Compound  Symmetry  Case  Method  Remark  Total magnetic moment per atom [μ_B/atom]
GdRuO4  P21/c  (001) facet, 3.6 Å thin film  DFT-PBEsol  not the ground state  1.33
PuOI  P4/nmm  -  HSE12s  -  1.67
KFeCl4  P21/c  (001) facet, 9.7 Å thin film  r2SCAN+rVV10  -  0.83
TaCo3  I4/mmm  (100) facet, 3.6 Å thin film  DFT-r2SCAN  -  0.98
VPtPd6  P4/mmm  -  DFT-HSE06  -  0.14
Ti6In2N  -  (111) slab, about 10 Å thick, orientation given in the ordered crystal's axes, with aluminum in place of the outermost indium  DFT-r2SCAN  -  0.43
MnNiSe2S2  Cm  -  rev-vdW-DF2  -  0.40
Na3VBr6  C2  -  r2SCAN+D3(BJ)  -  0.20
Fe2Co3Pd3  P-1  -  HISS  -  1.64
Mn3Pt4Ni4  Immm  -  DFT-r2SCAN  -  1.43
TiTa2Se4  C2/m  (010) facet, 8.5 Å thin film  BEEF-vdW  -  0.19
VSnPt2Se8  C2/m  sheet, 2 layers  DFT (LDA)  -  0.08
EuRhSi3  I4mm  -  DFT-PBEsol  -  1.33
LiIrF6  R-3  (10-10) facet, 4.5 Å thin film  DFT-PBEsol  -  0.25
Ti4SnTe8  F-43m  -  DFT-r2SCAN  -  0.27
Fe5Co3PtNi  P4mm  (110) facet, 7.7 Å thin film  DFT-r2SCAN  -  2.18
Fe2Ni7  P-31m  (0001) facet, 6.0 Å thin film  BEEF-vdW  -  1.13
Co3Pt4Ni  I4/mmm  (100) facet, 5.7 Å thin film  HISS  -  1.23
MnAl  I41/amd  (101) facet, 13.2 Å thin film  MS1  -  1.52
Mn2Ga2Sn  P-3m1  (10-10) facet, 11.3 Å thin film  DFT (LDA)  -  1.18
Cs4RuO4  C2/m  (010) surface, 13.2 Å film  DFT-HSE06  -  0.22
Fe2PtNi  I4/mmm  (100) surface, 3.6 Å film  DFT-HSE06  -  2.04
Hf2Co2In  -  (100) slab, about 7 Å thick, orientation given in the ordered crystal's axes, with manganese in place of the outermost cobalt  DFT-HSE06  -  0.81
CoAg2Al2  R3m  (11-20) facet, 8.4 Å thin film  DFT-HSE06  -  0.38
Ti6Fe3CoZn2  I4mm  -  DFT-PBEsol  -  0.06
Cu4Ni2SiGeO10  Cm  -  DFT (LDA)  -  0.17
Ca2Co2CuO5  Amm2  -  DFT-r2SCAN  -  0.48
CrCo5  -  (100) slab, approximately 7 Å thick, {110} in cubic notation  BEEF-vdW  doubtful  0.87
CrMnRuAs  F-43m  -  BEEF-vdW  -  1.58
Mn3Co  P4/mmm  (110) facet, 3.9 Å thin film  DFT-HSE06  -  3.52
MgCe2Ni2  P4/mbm  (100) facet, 3.7 Å thin film  DFT-PBEsol  -  0.43
Fe2Pd6Au  Fmmm  (010) facet, 11.4 Å thin film  DFT-r2SCAN  -  0.94